Simulation summary

underdense amorphous InGaZnO4 of density 5.24 g/cm³, O atom (bonded to 1 In and 2 Ga at 1.86 to 2.25 Å), defect-free, quenched sample 6
functional: DFT (r2SCAN)
remark: such values missed their lab check; a learned potential made the glass
quadrupole coupling C_Q of ¹⁷O: 5.74 MHz
field-gradient asymmetry η: 0.80